[DFT (r2SCAN)] Ca₂ZnSn₃ [P6₃/mmc]: average QTAIM charge of Ca = 1.40 e, average QTAIM charge of Zn = -0.24 e, average QTAIM charge of Sn = -0.85 e
[DFT (r2SCAN)] Sr4ZnSn [P-1]: net magnetic moment μ = 0.0 μB/atom
[DFT (r2SCAN)] WCo₃ [I4/mmm]: shear modulus = 136 GPa, tensile modulus = 351 GPa, Poisson's ratio (μ) = 0.29, theoretical density = 13 g/cm^3, inverse volume compressibility = 277 GPa, universal anisotropy index A^U = 1.3
[r²SCAN+U] CaCo₁₂O₁₉ [P6₃/mmc]: cell volume per atom = 9 Å³/atom
[r²SCAN+rVV10] FeZrTe₂ [Pmna]: average QTAIM charge of Fe = 0.12 e, average QTAIM charge of Zr = 1.44 e, average QTAIM charge of Te = -0.78 e
[DFT (r2SCAN)] MgAuGa [Pnma]: Im ε_inter at ħω = 0.5 eV = 84, Im ε_inter at ħω = 0.75 eV = 74, Im ε_inter at ħω = 1 eV = 40, Im ε_inter at ħω = 1.25 eV = 36, Im ε_inter at ħω = 1.5 eV = 24, Im ε_inter at ħω = 2 eV = 13
[r²SCAN+rVV10] PtGa₂I₄Cl₄ [C2/m]: cell volume per atom = 33 Å³/atom
[DFT (r2SCAN)] CrMnCoGa [Imm2]: shortest Co–Ga bond length = 2.49 Å, shortest Cr–Mn bond length = 2.53 Å
[DFT (r2SCAN)] K₂Tl₃OsO₆ [C2/m]: absolute local spin moment on Os including SOC = 0.42 μB, total spin moment (SOC included) = 0.93 μB per formula unit
[r²SCAN+U] perovskite dysprosium orthoferrite: mean Bader atomic volume of dysprosium = 12.9 Å³, mean Bader atomic volume of iron = 7.3 Å³, mean Bader atomic volume of oxygen = 12.0 Å³
[r²SCAN+rVV10] Tl₂SnCl₂F₂ [I4/mmm]: electron density-of-states effective mass = 3.0 m0, 300 K effective density of conduction-band states N_C = 1.3e+20 cm⁻³, energy distance from the lowest conduction band to the next = 0.25 eV, m_h* = 0.46 m0, density-of-states mass m_d* for holes = 1.3 m0, effective density of states in the valence band at room temperature = 3.8e+19 cm⁻³
[DFT (r2SCAN)] full-Heusler Co₂VSi: density of states at the Fermi level = 0.67 per eV per atom
[r²SCAN+rVV10] RbZnSbTe3 [Cmcm]: 4p orbital population per Rb atom (occupied states) = 6.0, E_F-referenced center of mass of the occupied Rb 4p partial DOS = -11.57 eV, 3d orbital population per Zn atom (occupied states) = 10, E_F-referenced center of mass of the occupied Zn 3d partial DOS = -7.15 eV, 5s orbital population per Sb atom (occupied states) = 1.9, E_F-referenced center of mass of the occupied Sb 5s partial DOS = -8.83 eV
[DFT (r2SCAN)] Sc₃AuC [Imma]: shortest Sc–C bond length = 2.26 Å, shortest Sc–Au bond length = 2.75 Å
[r²SCAN+U] MnGeF₆ [Fm3̄m]: zz component of the Mn electric-field-gradient tensor in its principal axis system = 0.024 ×10²¹ V/m², η_Q(Mn) = 0.00, Mn quadrupolar coupling constant C_Q (absolute value) = 0.192 MHz, highest ν_NQR(Mn) = 0.058 MHz, zz component of the Ge electric-field-gradient tensor in its principal axis system = 0.007 ×10²¹ V/m², η_Q(Ge) = 0.00
[DFT (r2SCAN)] BaRhAl2 [Pnma]: mean Bader atomic volume of barium = 27.2 Å³, mean Bader atomic volume of rhodium = 34.0 Å³, mean Bader atomic volume of aluminum = 14.9 Å³
[DFT (r2SCAN)] TiAgAu [P4/nmm]: mean Bader atomic volume of titanium = 12.6 Å³, mean Bader atomic volume of silver = 16.7 Å³, mean Bader atomic volume of gold = 21.7 Å³
[DFT (r2SCAN)] YNiCu₂ [Cmcm]: shear modulus = 36.3 GPa, tensile modulus = 98.0 GPa, Poisson's ratio (μ) = 0.35, theoretical density = 7.37 g/cm^3, inverse volume compressibility = 107 GPa, universal anisotropy index A^U = 0.84
[DFT (r2SCAN)] KRaEuWO₆ [F4̄3m]: mean Bader atomic volume of potassium = 17.9 Å³, mean Bader atomic volume of radium = 25.5 Å³, mean Bader atomic volume of europium = 14.7 Å³, mean Bader atomic volume of tungsten = 8.6 Å³, mean Bader atomic volume of oxygen = 14.2 Å³
[r²SCAN+rVV10] BaTe₃ (barium tritelluride) [P4̄2₁m]: average QTAIM charge of Ba = 1.40 e, average QTAIM charge of Te = -0.47 e
[DFT (r2SCAN)] In₃Ga₃Sn [R3̄]: plasma energy ħω_p = 6.24 eV, √⟨v_F²⟩ = 10.0 ×10⁵ m/s, bulk resistivity × electron mean free path = 13.5 ×10⁻¹⁶ Ω m², minimum unscreened plasma frequency = 5.45 eV, max. plasma freq. = 6.59 eV, resistivity–mean free path product along the best axis = 12.3 ×10⁻¹⁶ Ω m²
[DFT (r2SCAN)] Li₁₀Se₄S [R3̄m]: shortest Li–S bond length = 2.46 Å, shortest Li–Se bond length = 2.57 Å
[r²SCAN+U] Mn₃O₂F₄ [P1̄]: effective electron mass along a direction 24° from [010] = 0.85 m0, effective electron mass at 23° to the [111̄] direction = 1.4 m0, effective electron mass at 18° to the [11̄1] direction = 2.4 m0
[r²SCAN+U] Ca₃Mn(SO₄)₂(OH)₆·3H₂O [P6₃/mmc]: B_0 = 57 GPa